SnBiSbTe4 in R3m, two-dimensional crystal, 2-layer slab; r2SCAN+rVV10 (remark: doubtful); electron affinity χ: 4.3 eV
(1 0 0)-oriented Ga5As4Sb surface in Imm2, 6.1 Å thick layer; GGA-PBEsol; electron affinity χ: 4.8 eV